Simulation summary

| formula | symmetry | case | functional | remark | result | expt. |
|---|---|---|---|---|---|---|
| CaFe5 | P6/mmm | - | PBEsol+SOC | - | magnetic moment 1.92 μB per atom | - |
| B2Co2La | I4/mmm | constrained to the LaTi2B2 lattice | HSE06 | - | calculated VBM–CBM gap 0.00 eV | - |
| Pb6S3SeTe2 | Cm | - | r2SCANh | - | calculated minimum direct band gap 1.429 eV | - |
| LaTiNbO6 | P-31c | - | GGA-PBEsol | - | lowest zone-centre optic mode frequency (negative when imaginary) -72.53 cm-1; average electronic part of the relative permittivity 5.218; direction-averaged n(0) 2.284; refractive index difference ne − no -0.262 | - |
| MgSiO3 post-perovskite | Cmcm | at 1.5 GPa | LDA | - | calculated VBM–CBM gap 5.27 eV | MgSiO3 (enstatite, Pbca) at ambient pressure: band gap = 8.8 eV (300 K, normal-incidence specular reflectance) |
| YB6 | Pm-3m | +3% uniaxial strain along [111], other dimensions held | AM05 | - | calculated VBM–CBM gap 0.00 eV | - |
| Co3Ga4Pt | R3 | FM spin arrangement | SOGGA | doubtful: it includes the strain energy of another functional's geometry | E_form -0.36 eV atom⁻¹ | - |
| Ti2CoMg | F-43m | - | BEEF-vdW | doubtful; without LO-TO splitting | top zone-centre optical mode 321 cm-1 | - |
| Br6CdPb2 | R-3m | - | MS0 | doubtful: it includes the strain energy of another functional's geometry | E_form -0.95 eV atom⁻¹ | - |
| GaGe4In3O14 | R-3m | - | MACE-MPA-0 (machine-learned potential) | - | bulk modulus K 184 GPa | - |
| LiICl2 | P63/mmc | at 1 GPa | LDA | - | average volume per atom 24.0 A^3/atom | - |
| Ta2ReS4Se2 | P3m1 | - | r2SCAN+rVV10 | doubtful: the run may have ended in a false, metastable or unconverged electronic or spin state | magnetic moment 0.02 μB per atom | - |
| As6Mo2NbTa | Cm | at p = 3 GPa | r²SCAN | - | mean density of states in a window of roughly ±0.2 eV centred on EF 0.423 states/eV per atom | - |
| Ba2CuO3 | Immm | +2.4% uniaxial strain along [010] | PET-OMAD-S (machine-learned potential) | - | strain-induced change in total energy 3.019 meV per atom; tension-positive uniaxial stress 2.481 GPa | - |
| ordered Ti0.25Zr0.75Co | Pmmm | - | vdW-DF3-opt2 | - | mean density of states in a window of roughly ±0.2 eV centred on EF 1.125 states/eV per atom | - |
| TiVMn2S8 | P-1 | P-1 order with 67% unlike pairs | HSE06 | - | mean density of states in a window of roughly ±0.4 eV centred on EF 0.091 states/eV per atom; spin polarisation in the vicinity of the Fermi level 84.65 %; maximum local spin moment 3.407 μ_B | - |